{"compound": "wurtzite GaN", "system": "pair made of a Zn dopant on a Ga site and a Be dopant on a Ga site (ZnGa–BeGa), charge -1, spin 1/2, about C1 symmetry, nucleus: Be with 4 N at 1.80 to 1.83 Å, part of the defect, 1.81 Å from the atom with the most spin", "method": "DD-PBE0 on HSE06 geometries", "⁹Be isotropic hyperfine interaction constant a [MHz]": 3.76, "dipolar hyperfine coupling constant T of ⁹Be (A∥ = a_iso + 2T) [MHz]": -0.91, "⁹Be quadrupole coupling constant [MHz]": 0.27, "atomic spin population (Voronoi partitioning) [electrons]": -0.003}
{"compound": "w-AlN", "system": "pair made of a Ge dopant on an Al site and a Be dopant on an Al site (GeAl–BeAl), charge +1, spin 1/2, about C1 symmetry, nucleus: Be with 3 N at 1.70 to 1.77 Å, part of the defect, 2.56 Å from the atom with the most spin", "method": "r2SCAN on HSE06 geometries", "⁹Be isotropic hyperfine interaction constant a [MHz]": 1.98, "dipolar hyperfine coupling constant T of ⁹Be (A∥ = a_iso + 2T) [MHz]": -0.54, "⁹Be quadrupole coupling constant [MHz]": 1.91, "atomic spin population (Voronoi partitioning) [electrons]": 0.005}
{"compound": "monoclinic Ga2O3", "system": "Be dopant on a Ga site (BeGa), charge 0, spin 1/2, on the Ga site with 4 O at a mean 1.84 Å, about Cs symmetry, nucleus: Be with 3 O at 1.60 to 1.65 Å, part of the defect, 1.98 Å from the atom with the most spin", "method": "HSE06", "⁹Be isotropic hyperfine interaction constant a [MHz]": 2.07, "dipolar hyperfine coupling constant T of ⁹Be (A∥ = a_iso + 2T) [MHz]": -1.02, "⁹Be quadrupole coupling constant [MHz]": 1.33, "asymmetry parameter of the electric-field-gradient (EFG) tensor": 0.10, "atomic spin population (Voronoi partitioning) [electrons]": -0.006, "local s-channel spin population (PAW-sphere projection) [electrons]": -0.001}